Relaxed structures from a DFT study of these cases:
- a regular As-As bond with added O near the interface of Al2O3 on As-terminated GaAs(001)
- a regular As-As bond near the interface of Al2O3 on As-terminated GaAs(001)

They can include metastable forms and reference structures, such as a clean host or a free molecule. Learned potentials proposed many of the starting structures, and made any amorphous part.

A periodic cell (Al56As56Ga48H4O79), relaxed in r2SCAN:
243
Lattice="11.3358 0 0 0 11.3358 0 -0.0883 -0.3394 31.3893" pbc="T T T"
As 9.565 3.44 0.208
As 3.62 3.558 0.286
As 1.144 6.578 0.317
As 0.847 0.409 0.402
As 7.5 7.299 0.36
H 0.071 5.521 0.52
As 10.293 10.034 0.573
As 4.824 10.154 0.746
As 6.528 0.594 0.943
Ga 8.52 5.303 1.492
Ga 11.151 2.506 1.735
Ga 2.689 5.284 1.736
Ga 5.34 2.684 1.786
Ga 0.009 8.076 1.858
Ga 5.854 8.178 1.91
Ga 2.723 11.018 1.916
Ga 8.535 10.942 2.104
As 7.024 3.966 3.07
As 4.2 6.747 3.109
As 1.301 3.863 3.214
As 9.809 6.691 3.18
As 4.087 1.164 3.322
As 1.4 9.499 3.3
As 9.887 1.145 3.359
As 7.101 9.54 3.487
Ga 8.363 2.567 4.64
Ga 5.602 5.327 4.557
Ga 11.232 5.295 4.62
Ga 2.675 2.533 4.737
Ga 2.819 8.076 4.67
Ga 5.56 11.031 4.712
Ga 11.289 10.967 4.694
Ga 8.498 8.047 4.767
As 1.316 1.059 6.135
As 6.997 1.114 6.087
As 4.178 3.946 6.055
As 9.805 3.926 6.091
As 1.347 6.689 6.063
As 6.98 6.681 6.101
As 9.887 9.544 6.112
As 4.163 9.556 6.099
Ga 5.562 2.515 7.495
Ga 11.213 2.483 7.516
Ga 2.764 5.318 7.512
Ga 8.396 5.302 7.54
Ga 5.586 8.136 7.51
Ga 11.296 8.126 7.506
Ga 2.736 10.969 7.529
Ga 8.421 10.98 7.482
As 9.818 1.044 8.934
As 4.146 1.083 8.906
As 1.317 3.911 8.916
As 6.972 3.891 8.949
As 9.819 6.761 8.912
As 6.995 9.572 8.911
As 4.172 6.728 8.952
As 1.347 9.525 8.953
Ga 8.377 2.448 10.338
Ga 2.735 2.5 10.338
Ga 11.236 5.355 10.317
Ga 11.231 10.93 10.341
Ga 5.55 10.986 10.311
Ga 5.582 5.313 10.391
Ga 2.768 8.133 10.394
Ga 8.391 8.151 10.355
As 1.34 1.016 11.708
As 9.779 3.943 11.675
As 6.945 1.035 11.75
As 4.155 3.898 11.797
As 1.334 6.711 11.794
As 6.991 6.747 11.818
As 4.215 9.545 11.787
As 9.793 9.544 11.804
Ga 11.197 2.483 12.982
Ga 5.584 2.477 13.207
Ga 8.403 5.3 13.215
Ga 11.223 8.095 13.205
Ga 8.29 10.919 13.203
Ga 2.847 11.02 13.164
Ga 2.749 5.31 13.258
Ga 5.576 8.129 13.302
As 9.498 1.362 14.341
As 1.068 9.906 14.42
As 1.326 3.686 14.459
As 4.263 1.003 14.652
As 6.893 3.971 14.661
As 9.933 6.592 14.658
As 3.998 6.905 14.713
As 6.994 9.517 14.8
Ga 10.975 0.178 15.694
Ga 2.72 2.319 15.99
Ga 11.268 4.941 15.989
Ga 5.327 5.298 16.004
Ga 8.353 2.633 16.089
Ga 8.535 8.017 16.06
Ga 5.622 11.045 16.273
As 1.497 9.514 16.805
As 10.263 9.598 17.02
As 1.935 5.779 17.231
Ga 3.651 7.774 17.194
As 1.33 0.661 17.366
As 10.075 3.518 17.503
As 3.704 4.063 17.459
As 7.061 6.6 17.498
As 7.12 1.115 17.579
O 4.533 10.394 17.599
H 6.01 2.13 17.843
Al 8.736 5.193 18.586
H 1.348 5.655 18.655
Al 4.403 10.336 19.293
Al 10.137 9.902 19.384
O 9.805 6.122 19.637
Al 6.438 7.463 19.667
O 10.963 8.364 19.906
O 8.517 10.246 19.918
O 2.678 10.35 19.948
O 5.176 8.82 19.995
O 5.413 0.351 20.073
O 2.786 1.997 20.19
O 8.239 4.37 20.169
O 2.287 7.528 20.155
Al 7.342 0.157 20.261
Al 1.553 0.59 20.343
Al 1.293 9.102 20.287
O 5.535 3.302 20.423
O 5.184 6.312 20.413
O 0.155 10.675 20.363
Al 4.507 1.834 20.534
O 8.301 1.64 20.597
O 0.323 1.974 20.616
O 0.397 4.627 20.628
Al 4 7.634 20.588
Al 1.604 5.925 20.651
O 7.807 7.818 20.723
Al 7.289 3.105 20.827
O 2.902 4.692 20.758
Al 9.653 7.454 20.835
Al 1.601 3.283 20.905
Al 9.942 4.779 20.908
Al 4.645 4.76 21.118
Al 10.04 1.691 21.285
Al 7.91 9.19 21.915
O 9.757 3.299 22.077
O 9.758 6.105 22.113
O 9.662 8.921 22.077
O 1.165 9.094 22.074
O 7.298 10.883 22.069
O 1.887 0.597 22.211
O 4.453 1.741 22.312
O 3.819 7.747 22.347
Al 11.013 10.116 22.313
O 10.2 0.382 22.442
O 1.4 6.383 22.402
O 7.058 2.964 22.605
O 1.569 3.442 22.842
O 4.886 4.578 22.845
Al 2.13 7.922 22.93
O 4.259 10.257 22.944
Al 3.508 0.395 22.983
O 6.73 8.488 23.166
Al 4.984 8.782 23.226
Al 5.485 2.658 23.422
Al 8.626 3.088 23.422
Al 1.439 1.783 23.482
Al 1.378 5.082 23.598
Al 7.548 0.231 23.708
Al 9.575 5.978 23.829
O 11.231 10.273 24.127
O 8.695 1.54 24.173
O 6.054 0.949 24.328
Al 10.096 0.375 24.438
O 8.565 4.546 24.371
O 8.798 7.409 24.446
O 2.809 1.128 24.456
O 0.046 1.712 24.483
O 11.164 5.439 24.526
O 8.681 10.405 24.52
Al 4.637 5.082 24.59
O 2.78 5.613 24.563
O 2.101 8.47 24.602
Al 6.768 7.664 24.834
O 4.994 3.341 24.94
O 4.95 8.21 24.904
O 6.344 5.934 25.045
Al 9.153 8.9 25.338
Al 0.817 9.491 25.346
Al 3.509 8.997 25.766
Al 7.579 4.909 25.855
O 4.292 10.584 25.922
Al 5.641 0.373 25.963
Al 2.891 0.533 26.145
Al 0.031 1.973 26.233
Al 10.872 5.086 26.302
O 7.61 8.513 26.271
O 10.766 8.764 26.273
O 1.951 10.324 26.338
Al 2.724 6.03 26.356
O 10.356 0.52 26.454
O 4.158 5.052 26.471
O 10.667 3.451 26.65
O 9.091 5.633 26.646
Al 4.767 3.402 26.719
O 4.478 1.515 26.809
O 1.711 1.825 26.808
O 7.01 0.066 26.907
O 3.163 7.685 26.939
O 6.604 3.853 26.964
O 1.108 5.626 26.956
Al 7.758 8.386 28.003
Al 11.151 8.73 28.086
Al 10.339 0.39 28.231
O 3.823 3.167 28.401
Al 8.906 5.612 28.425
Al 1.653 2.344 28.546
O 7.489 6.72 28.525
Al 6.952 0.143 28.622
O 9.45 8.635 28.611
O 0.212 10.4 28.645
Al 4.449 1.407 28.721
Al 6.837 3.569 28.741
O 1.042 7.629 28.671
Al 2.965 7.714 28.738
O 11.15 1.863 28.767
O 8.512 3.987 28.925
O 10.566 5.446 28.911
Al 1.045 5.737 28.89
O 5.145 -0.238 28.981
O 6.252 1.925 28.978
O 8.821 0.056 29.081
O 2.654 0.918 29.077
O 2.912 5.904 29.053
O 1.112 3.894 29.205
O 7.15 9.548 29.216
O 4.862 7.799 29.274
Al 10.574 3.574 29.411
O 5.68 4.865 29.395
O 2.941 9.437 29.365
Al 3.914 4.494 29.618
Al 1.757 10.765 29.569
Al 6.129 6.571 29.743
Al 4.752 9.554 29.735
Al 8.843 9.783 29.925
H 6.821 0.418 30.877

A periodic cell (Al56As56Ga48H4O79, charge -1, net moment 1 μB), relaxed in r2SCAN:
243
Lattice="11.3358 0 0 0 11.3358 0 -0.0883 -0.3394 31.3893" pbc="T T T"
As 9.566 3.453 0.225
As 3.618 3.57 0.292
As 1.154 6.596 0.316
As 7.5 7.314 0.345
As 0.849 0.419 0.396
H 0.083 5.54 0.533
As 10.295 10.044 0.57
As 4.83 10.165 0.74
As 6.536 0.607 0.933
Ga 8.533 5.33 1.492
Ga 11.168 2.527 1.738
Ga 2.705 5.309 1.735
Ga 5.354 2.705 1.776
Ga 0.024 8.101 1.855
Ga 5.869 8.201 1.908
Ga 2.736 11.042 1.905
Ga 8.549 10.965 2.099
As 7.04 3.991 3.061
As 4.22 6.773 3.107
As 1.32 3.89 3.213
As 9.827 6.719 3.177
As 4.105 1.188 3.313
As 1.422 9.524 3.292
As 9.909 1.163 3.357
As 7.12 9.565 3.482
Ga 8.39 2.6 4.631
Ga 11.256 5.328 4.618
Ga 5.629 5.357 4.553
Ga 2.704 2.566 4.732
Ga 2.845 8.114 4.665
Ga -0.014 10.994 4.693
Ga 5.584 11.064 4.705
Ga 8.524 8.08 4.765
As 4.21 3.979 6.047
As 1.349 1.093 6.13
As 7.027 1.148 6.075
As 9.832 3.959 6.082
As 1.373 6.731 6.051
As 7.01 6.713 6.095
As 4.193 9.594 6.094
As 9.919 9.573 6.106
Ga 11.246 2.522 7.511
Ga 5.604 2.557 7.492
Ga 8.43 5.338 7.538
Ga 2.801 5.368 7.494
Ga -0.01 8.16 7.511
Ga 5.623 8.178 7.504
Ga 2.78 11.017 7.533
Ga 8.463 11.023 7.47
As 4.202 1.133 8.909
As 9.848 1.091 8.926
As 7.016 3.929 8.95
As 1.355 3.968 8.884
As 4.218 6.763 8.938
As 9.854 6.784 8.917
As 1.379 9.576 8.936
As 7.048 9.609 8.89
Ga 2.788 2.588 10.31
Ga 11.274 5.372 10.328
Ga 5.642 11.044 10.304
Ga 11.27 10.987 10.336
Ga 8.424 2.497 10.359
Ga 5.634 5.358 10.395
Ga 2.807 8.18 10.36
Ga 8.427 8.186 10.355
As 1.374 1.133 11.641
As 9.829 3.966 11.715
As 4.266 9.606 11.716
As 7.01 1.092 11.786
As 4.207 3.958 11.802
As 1.365 6.773 11.754
As 7.039 6.779 11.834
As 9.825 9.589 11.776
Ga 11.248 2.507 13.043
Ga 2.89 11.133 13.014
Ga 5.62 2.522 13.248
Ga 2.76 5.38 13.22
Ga 11.266 8.171 13.178
Ga 8.382 10.972 13.226
Ga 8.481 5.348 13.265
Ga 5.606 8.213 13.256
As 1.355 9.838 14.306
As 1.393 3.787 14.449
As 9.779 1.183 14.469
As 4.24 1.038 14.631
As 6.983 3.979 14.677
As 10.023 6.653 14.69
As 4.093 6.906 14.713
As 7.015 9.559 14.751
Ga 0.05 -0.039 15.79
Ga 2.534 8.49 15.901
Ga 2.762 2.445 16.004
Ga 8.556 8.097 16.039
Ga 8.477 2.538 16.051
Ga 0.116 5.039 16.082
Ga 5.422 5.299 16.113
Ga 5.579 11.018 16.236
As 10.237 9.58 17.061
As 7.146 1.042 17.546
As 1.31 1.123 17.464
As 10.122 3.564 17.481
As 3.951 3.944 17.507
As 2.167 5.689 17.473
As 7.084 6.645 17.484
O 4.468 10.196 17.465
As 0.907 8.218 17.63
H 6.12 2.126 17.841
Al 8.717 5.178 18.588
H 1.397 5.163 18.7
Al 4.307 10.278 19.176
Al 10.014 9.87 19.4
O 9.756 6.085 19.677
Al 6.383 7.417 19.654
O 5.062 8.733 19.873
O 2.649 10.379 19.911
O 5.345 0.294 19.987
O 10.753 8.368 20.033
O 8.392 10.159 20.016
O 8.203 4.314 20.146
Al 1.224 9.051 20.055
O 2.747 1.986 20.218
O 2.283 7.45 20.213
Al 7.251 0.128 20.252
Al 1.512 0.558 20.3
O 0.071 10.681 20.282
O 5.508 3.243 20.438
O 5.151 6.255 20.411
Al 4.464 1.781 20.508
O 8.253 1.588 20.58
O 0.284 1.95 20.641
Al 3.97 7.572 20.628
O 0.358 4.595 20.671
Al 1.581 5.875 20.669
Al 7.259 3.06 20.827
O 2.871 4.639 20.803
O 7.709 7.761 20.758
Al 1.563 3.244 20.927
Al 9.901 4.733 20.916
Al 9.538 7.4 20.901
Al 4.615 4.7 21.116
Al 9.998 1.638 21.27
O 1.131 9.082 21.941
Al 7.848 9.208 21.871
O 9.704 3.245 22.068
O 9.678 6.035 22.142
O 7.191 10.887 22.082
O 1.841 0.565 22.2
O 9.559 8.872 22.175
Al 10.965 10.038 22.24
O 4.444 1.667 22.296
O 10.145 0.316 22.416
O 1.358 6.363 22.418
O 3.808 7.711 22.372
O 7.022 2.921 22.608
O 4.86 4.527 22.846
Al 2.08 7.941 22.845
O 1.529 3.412 22.866
Al 3.453 0.353 22.961
O 4.187 10.209 23.014
O 6.695 8.484 23.178
Al 4.952 8.749 23.257
Al 5.443 2.614 23.416
Al 8.586 3.043 23.419
Al 1.4 1.744 23.468
Al 1.348 5.06 23.601
Al 7.496 0.201 23.717
Al 9.532 5.926 23.853
O 11.19 10.21 24.081
O 8.664 1.496 24.166
Al 10.06 0.315 24.37
O 6.016 0.926 24.352
O 2.774 1.098 24.446
O 8.534 4.487 24.389
O 0.004 1.65 24.465
O 11.129 5.399 24.537
O 8.746 7.349 24.474
O 2.067 8.441 24.549
O 8.638 10.382 24.525
Al 4.608 5.045 24.584
O 2.755 5.556 24.573
Al 6.748 7.631 24.829
O 4.962 3.307 24.941
O 4.924 8.171 24.928
O 6.315 5.898 25.042
Al 9.123 8.869 25.31
Al 0.781 9.447 25.302
Al 3.465 8.966 25.74
Al 7.545 4.873 25.855
Al 5.603 0.339 25.975
O 4.255 10.549 25.951
Al 2.853 0.493 26.13
Al -0.009 1.917 26.207
Al 10.847 5.039 26.303
Al 2.699 5.996 26.348
O 7.584 8.496 26.269
O 10.737 8.73 26.255
O 1.908 10.282 26.306
O 10.325 0.478 26.468
O 4.139 5.028 26.481
Al 4.741 3.373 26.716
O 10.659 3.403 26.66
O 9.066 5.583 26.651
O 4.442 1.488 26.812
O 1.667 1.775 26.807
O 6.976 0.042 26.918
O 3.115 7.66 26.924
O 6.576 3.822 26.969
O 1.082 5.591 26.957
Al 7.742 8.371 27.993
Al 11.13 8.714 28.063
Al 10.312 0.364 28.237
O 3.815 3.148 28.403
Al 8.882 5.584 28.426
Al 1.602 2.307 28.54
O 7.474 6.703 28.521
Al 6.927 0.121 28.63
O 9.432 8.62 28.608
O 0.193 10.376 28.647
Al 4.422 1.386 28.715
Al 6.809 3.547 28.744
O 1.012 7.606 28.661
Al 2.933 7.694 28.724
O 11.117 1.833 28.802
O 8.482 3.965 28.939
O 10.543 5.418 28.916
Al 1.021 5.711 28.873
O 5.12 -0.257 28.99
O 6.228 1.903 28.987
O 2.885 5.885 29.046
O 8.795 0.032 29.095
O 2.628 0.902 29.081
O 1.091 3.867 29.202
O 7.126 9.521 29.217
O 4.837 7.778 29.27
Al 10.554 3.551 29.418
O 5.663 4.854 29.4
O 2.918 9.414 29.365
Al 3.895 4.481 29.607
Al 1.736 10.744 29.566
Al 6.113 6.559 29.736
Al 4.731 9.531 29.728
Al 8.82 9.752 29.928
H 6.831 0.428 30.868

A periodic cell (Al56As56Ga48H4O79, charge -1, net moment 1 μB), relaxed in r2SCAN:
243
Lattice="11.3358 0 0 0 11.3358 0 -0.0883 -0.3394 31.3893" pbc="T T T"
As 9.64 3.475 0.044
As 3.643 3.551 0.26
As 1.143 6.559 0.27
As 7.514 7.279 0.324
As 0.881 0.393 0.37
H 0.073 5.498 0.48
As 10.309 10.025 0.541
As 4.844 10.139 0.738
As 6.551 0.581 0.926
Ga 8.567 5.262 1.409
Ga 11.17 2.502 1.615
Ga 2.703 5.273 1.7
Ga 5.368 2.672 1.765
Ga 0.029 8.068 1.821
Ga 5.888 8.164 1.888
Ga 2.748 11.009 1.896
Ga 8.57 10.934 2.08
As 7.071 3.952 3.031
As 4.235 6.727 3.075
As 9.839 6.665 3.138
As 1.319 3.838 3.162
As 4.119 1.152 3.307
As 9.938 1.151 3.3
As 1.434 9.478 3.276
As 7.146 9.523 3.459
Ga 5.649 5.312 4.526
Ga 8.418 2.549 4.601
Ga 11.276 5.277 4.578
Ga 2.868 8.056 4.642
Ga 2.706 2.535 4.708
Ga 8.547 8.029 4.739
Ga -0.006 10.968 4.659
Ga 5.611 11.016 4.684
As 4.228 3.933 6.034
As 1.405 6.658 6.03
As 1.365 1.049 6.116
As 7.063 1.09 6.055
As 9.867 3.899 6.058
As 7.033 6.662 6.079
As 4.229 9.53 6.069
As 9.939 9.531 6.086
Ga 5.629 2.492 7.457
Ga 11.267 2.469 7.517
Ga 2.816 5.299 7.509
Ga 8.463 5.272 7.502
Ga 0.031 8.107 7.466
Ga 5.651 8.118 7.505
Ga 2.812 10.954 7.488
Ga 8.483 10.965 7.477
As 4.24 1.049 8.873
As 9.874 1.028 8.947
As 1.395 3.872 8.93
As 7.053 3.852 8.909
As 4.233 6.711 8.949
As 9.913 6.708 8.864
As 1.425 9.515 8.899
As 7.073 9.547 8.918
Ga 2.836 2.433 10.334
Ga -0.03 5.324 10.332
Ga 5.66 5.257 10.346
Ga 8.515 8.1 10.308
Ga 0.008 10.92 10.315
Ga 5.636 10.981 10.328
Ga 8.425 2.434 10.37
Ga 2.829 8.149 10.377
As 1.436 0.981 11.723
As 9.856 3.902 11.713
As 7.095 6.688 11.73
As 9.941 9.487 11.737
As 7.001 1.027 11.821
As 4.262 3.835 11.769
As 1.405 6.726 11.774
As 4.236 9.597 11.794
Ga 0.036 2.511 13.019
Ga 5.69 8.129 13.115
Ga 8.481 10.874 13.106
Ga 2.792 5.235 13.152
Ga 8.46 5.271 13.22
Ga 5.575 2.42 13.34
Ga 0.017 8.13 13.25
Ga 2.846 11.008 13.304
As 9.9 1.06 14.334
As 1.611 3.593 14.465
As 4.271 6.73 14.495
As 9.968 6.624 14.649
As 7.135 9.447 14.574
As 7.036 3.874 14.703
As 1.43 9.567 14.731
As 4.193 1.021 14.902
Ga 0.116 4.955 15.721
Ga -0.005 -0.094 15.91
Ga 8.531 2.306 15.907
Ga 5.515 5.304 16.073
Ga 8.504 8.016 16.076
Ga 3.009 8.16 16.068
Ga 5.764 10.836 16.065
Ga 3.026 2.205 16.912
As 1.943 6.055 17.027
As 9.831 9.777 17.135
As 10.271 3.45 17.25
As 7.3 0.851 17.439
As 4.687 9.126 17.538
As 0.708 1.53 17.629
As 3.764 4.474 17.605
As 7.162 6.539 17.568
H 6.305 1.966 17.756
O 3.896 1.257 18.435
H 1.355 6.265 18.414
Al 8.833 5.089 18.607
Al 4.011 10.905 18.977
Al 9.96 9.879 19.518
O 9.82 6.048 19.678
Al 6.436 7.446 19.836
O 2.403 10.572 19.848
O 10.934 8.373 19.902
O 5.381 0.284 20.108
O 8.276 4.216 20.099
O 8.315 10.122 20.123
Al 4.332 1.847 20.199
O 2.271 7.614 20.183
O 5.45 3.299 20.32
O 5.101 6.256 20.32
Al 1.221 9.196 20.306
Al 1.329 0.738 20.418
O 2.556 2.15 20.362
O 11.276 10.744 20.444
Al 7.134 0.059 20.473
O 8.163 1.549 20.601
O 0.119 2.088 20.736
O 0.352 4.726 20.687
Al 4.002 7.64 20.671
O 5.409 8.702 20.728
Al 7.182 3.044 20.774
O 2.803 4.793 20.841
Al 1.554 6.039 20.796
O 7.906 7.668 20.758
Al 9.69 7.397 20.89
Al 1.481 3.382 21.04
Al 9.897 4.732 20.986
Al 4.556 4.733 21.052
Al 9.87 1.674 21.361
Al 7.913 9.174 21.836
O 9.618 3.289 22.136
O 9.675 8.919 22.094
O 1.135 9.181 22.088
O 4.367 1.699 22.167
O 9.745 6.058 22.175
O 7.216 10.846 22.213
O 1.706 0.627 22.267
O 3.734 7.641 22.418
Al 10.96 10.18 22.373
O 10.067 0.41 22.548
O 1.277 6.497 22.518
O 6.947 2.94 22.559
O 4.817 4.54 22.784
Al 3.409 0.398 22.904
O 1.466 3.511 22.938
Al 5.056 8.813 22.887
Al 2.106 8.036 22.987
O 4.047 10.187 22.964
O 6.801 8.456 23.11
Al 5.331 2.645 23.304
Al 8.466 3.073 23.447
Al 1.352 1.828 23.557
Al 1.306 5.151 23.684
Al 7.475 0.2 23.819
Al 9.539 5.938 23.892
O 11.184 10.334 24.175
O 5.93 0.878 24.334
O 8.571 1.563 24.265
O 2.774 1.157 24.431
O 8.476 4.532 24.38
Al 10.021 0.426 24.522
Al 4.601 5.074 24.527
O 8.793 7.396 24.459
O -0.042 1.809 24.587
O 11.097 5.394 24.647
O 2.767 5.656 24.565
O 8.654 10.424 24.614
Al 6.751 7.673 24.743
O 5.008 8.261 24.721
O 2.079 8.594 24.668
O 4.939 3.324 24.872
O 6.276 5.942 24.997
Al 9.13 8.889 25.341
Al 0.786 9.604 25.414
Al 3.642 8.9 25.614
Al 7.487 4.922 25.833
Al 5.519 0.307 25.951
O 4.126 10.552 25.975
Al 2.785 0.589 26.134
O 7.564 8.497 26.244
O 10.739 8.767 26.286
Al -0.021 2.022 26.356
Al 2.74 6.024 26.353
O 10.259 0.584 26.499
O 4.144 5.019 26.452
Al 10.816 5.14 26.459
O 1.656 10.616 26.462
Al 4.728 3.366 26.649
O 8.987 5.639 26.616
O 4.429 1.508 26.798
O 1.715 2.009 26.765
O 6.9 0.001 26.891
O 6.546 3.832 26.926
O 1.135 5.63 26.944
O 3.224 7.69 26.885
O 10.61 3.495 26.974
Al 7.7 8.404 27.968
Al 11.11 8.705 28.084
Al 10.326 0.355 28.251
O 3.755 3.155 28.401
Al 8.836 5.669 28.393
Al 1.744 2.407 28.521
O 7.419 6.745 28.5
Al 6.921 0.136 28.602
O 1.057 7.646 28.633
O 9.399 8.603 28.601
Al 4.432 1.4 28.7
O 11.224 1.792 28.727
Al 6.804 3.577 28.696
O 10.552 5.535 28.687
Al 2.976 7.737 28.686
O 0.137 10.351 28.704
O 6.232 1.932 28.944
O 8.471 4.034 28.875
Al 1.053 5.766 28.867
O 5.13 -0.224 29.008
O 2.646 0.915 29.028
Al 10.561 3.555 29.044
O 2.919 5.922 29.024
O 8.785 0.043 29.074
O 1.08 3.929 29.139
O 7.112 9.546 29.21
O 4.843 7.808 29.268
O 2.935 9.448 29.335
O 5.657 4.868 29.368
Al 1.737 10.768 29.491
Al 3.901 4.503 29.591
Al 6.097 6.575 29.731
Al 4.738 9.559 29.727
Al 8.811 9.76 29.912
H 6.836 0.416 30.861

A periodic cell (Al56As56Ga48H4O79, charge +1, net moment 1 μB), relaxed in r2SCAN:
243
Lattice="11.3358 0 0 0 11.3358 0 -0.0883 -0.3394 31.3893" pbc="T T T"
As 9.562 3.446 0.207
As 3.618 3.553 0.286
As 1.138 6.574 0.314
As 0.847 0.415 0.402
As 7.507 7.309 0.354
H 0.067 5.518 0.528
As 10.295 10.039 0.572
As 4.826 10.161 0.748
As 6.532 0.6 0.943
Ga 8.522 5.312 1.484
Ga 11.154 2.51 1.724
Ga 2.692 5.285 1.728
Ga 5.344 2.689 1.781
Ga 0.011 8.083 1.85
Ga 5.86 8.185 1.903
Ga 2.727 11.025 1.912
Ga 8.54 10.948 2.1
As 7.027 3.976 3.062
As 4.207 6.749 3.095
As 1.303 3.867 3.206
As 9.812 6.7 3.175
As 4.091 1.171 3.319
As 1.406 9.502 3.294
As 9.895 1.151 3.352
As 7.105 9.547 3.481
Ga 5.607 5.335 4.546
Ga 8.368 2.575 4.62
Ga 11.237 5.301 4.603
Ga 2.679 2.542 4.728
Ga 2.831 8.076 4.651
Ga 5.565 11.038 4.698
Ga 11.298 10.974 4.683
Ga 8.504 8.058 4.758
As 4.182 3.956 6.048
As 1.358 6.692 6.045
As 1.325 1.065 6.13
As 7.004 1.124 6.071
As 9.81 3.931 6.073
As 6.985 6.69 6.092
As 4.173 9.557 6.082
As 9.891 9.559 6.105
Ga 5.57 2.523 7.472
Ga 11.209 2.486 7.494
Ga 2.764 5.322 7.5
Ga 8.407 5.309 7.515
Ga -0.022 8.137 7.472
Ga 5.598 8.15 7.496
Ga 2.752 10.968 7.507
Ga 8.427 11.002 7.469
As 4.176 1.071 8.887
As 9.819 1.063 8.938
As 1.316 3.9 8.902
As 6.987 3.897 8.926
As 4.17 6.746 8.934
As 9.851 6.762 8.875
As 1.344 9.544 8.933
As 7.012 9.587 8.902
Ga 2.725 2.453 10.289
Ga 8.383 2.477 10.34
Ga 5.59 5.322 10.337
Ga 11.243 5.352 10.294
Ga 8.45 8.171 10.299
Ga 11.231 10.94 10.331
Ga 5.589 11.007 10.317
Ga 2.765 8.161 10.361
As 1.325 1.014 11.722
As 4.151 3.863 11.695
As 9.777 3.979 11.694
As 7.032 6.777 11.72
As 6.998 1.045 11.789
As 1.325 6.738 11.763
As 4.172 9.607 11.767
As 9.811 9.555 11.81
Ga 11.192 2.495 12.971
Ga 5.532 2.462 13.148
Ga 2.755 5.277 13.113
Ga 5.643 8.202 13.13
Ga 8.39 5.374 13.196
Ga 11.22 8.108 13.211
Ga 2.775 11.028 13.221
Ga 8.348 10.915 13.254
As 9.706 1.247 14.423
As 1.318 3.757 14.401
As 4.29 6.678 14.442
As 6.846 3.993 14.54
As 1.533 9.356 14.59
As 4.203 1.052 14.667
As 9.866 6.712 14.702
As 6.904 9.568 14.747
Ga 8.216 2.585 15.856
Ga 11.233 5.016 15.887
Ga 2.726 2.482 15.962
Ga 5.416 5.27 16.036
Ga 3.071 8.016 16.037
Ga 8.454 8.21 16.073
Ga 5.549 11.067 16.273
Ga 10.633 1.137 16.627
As 1.032 9.848 16.929
As 1.919 5.95 17.025
As 9.885 10.108 17.095
As 9.918 3.577 17.328
As 1.466 0.876 17.524
As 7.064 1.176 17.525
As 3.663 4.238 17.459
As 7.041 6.659 17.494
O 4.507 10.336 17.587
H 5.952 2.208 17.75
H 1.425 6.177 18.442
Al 8.653 5.202 18.617
Al 4.362 10.317 19.278
Al 10.046 9.893 19.454
O 9.776 6.095 19.623
Al 6.406 7.441 19.692
O 10.914 8.355 19.873
O 5.104 8.767 19.929
O 8.404 10.184 20.044
O 2.653 10.345 19.953
O 5.394 0.333 20.074
O 2.28 7.51 20.146
O 2.782 2.016 20.222
O 8.226 4.337 20.161
Al 1.536 0.596 20.341
Al 1.259 9.1 20.252
Al 7.278 0.146 20.374
O 5.519 3.289 20.427
O 5.157 6.296 20.425
O 0.117 10.674 20.358
O 8.278 1.616 20.601
Al 4.495 1.82 20.563
O 0.3 1.986 20.612
O 0.4 4.645 20.577
Al 3.975 7.615 20.643
Al 1.602 5.931 20.717
O 7.783 7.771 20.737
Al 7.271 3.086 20.843
O 2.89 4.701 20.773
Al 9.631 7.431 20.838
Al 1.589 3.289 20.918
Al 9.94 4.765 20.907
Al 4.632 4.744 21.142
Al 10.027 1.68 21.301
Al 7.901 9.207 21.884
O 1.144 9.079 22.049
O 9.74 3.294 22.072
O 9.762 6.089 22.11
O 9.655 8.913 22.064
O 7.253 10.894 22.141
O 1.864 0.605 22.213
O 4.453 1.723 22.332
Al 11.006 10.111 22.328
O 10.184 0.372 22.449
O 1.383 6.388 22.438
O 3.801 7.741 22.383
O 7.047 2.952 22.617
O 1.541 3.453 22.845
O 4.876 4.573 22.86
O 4.237 10.251 22.915
Al 3.482 0.387 22.994
Al 2.109 7.94 22.953
O 6.718 8.488 23.152
Al 4.976 8.792 23.248
Al 8.618 3.084 23.436
Al 1.423 1.789 23.493
Al 5.482 2.631 23.456
Al 1.367 5.084 23.638
Al 7.541 0.226 23.772
Al 9.567 5.975 23.835
O 11.236 10.275 24.133
O 8.692 1.539 24.193
O 6.044 0.959 24.361
O 8.553 4.547 24.37
O 8.791 7.412 24.438
Al 10.094 0.372 24.466
O 2.791 1.127 24.461
O 0.031 1.72 24.493
O 11.15 5.442 24.543
O 8.688 10.402 24.547
Al 4.632 5.08 24.606
O 2.774 5.613 24.584
O 2.093 8.49 24.616
Al 6.767 7.663 24.829
O 4.949 8.222 24.919
O 4.977 3.339 24.955
O 6.336 5.934 25.044
Al 9.147 8.889 25.355
Al 0.807 9.503 25.371
Al 3.503 8.998 25.785
Al 7.568 4.911 25.862
O 4.274 10.59 25.916
Al 5.621 0.374 25.991
Al 2.875 0.542 26.159
Al 0.017 1.981 26.25
Al 10.858 5.095 26.327
O 7.603 8.505 26.274
O 10.759 8.762 26.284
Al 2.723 6.027 26.383
O 1.938 10.336 26.363
O 10.352 0.515 26.457
O 4.162 5.058 26.485
O 9.075 5.643 26.646
Al 4.759 3.404 26.736
O 10.641 3.457 26.655
O 4.462 1.515 26.822
O 1.7 1.841 26.811
O 7.001 0.057 26.913
O 6.598 3.853 26.969
O 1.103 5.625 26.966
O 3.155 7.688 26.95
Al 7.742 8.388 28.008
Al 11.14 8.726 28.102
Al 10.329 0.383 28.237
O 3.819 3.171 28.409
Al 8.892 5.62 28.428
O 7.473 6.721 28.525
Al 6.943 0.143 28.631
Al 1.638 2.346 28.554
O 9.435 8.632 28.616
Al 4.438 1.411 28.736
Al 6.833 3.57 28.748
O 1.035 7.629 28.682
O 0.201 10.397 28.653
O 11.136 1.863 28.757
Al 2.957 7.716 28.752
O 8.508 3.991 28.926
O 10.557 5.452 28.896
Al 1.037 5.737 28.902
O 5.135 -0.235 28.984
O 6.246 1.925 28.981
O 8.81 0.052 29.086
O 2.641 0.921 29.078
O 2.906 5.902 29.052
O 1.095 3.894 29.211
O 7.135 9.547 29.222
O 4.852 7.799 29.285
Al 10.553 3.577 29.401
O 5.677 4.865 29.405
O 2.935 9.44 29.373
Al 3.911 4.497 29.625
Al 1.75 10.765 29.57
Al 6.121 6.572 29.749
Al 4.749 9.555 29.739
Al 8.829 9.778 29.932
H 6.824 0.427 30.876
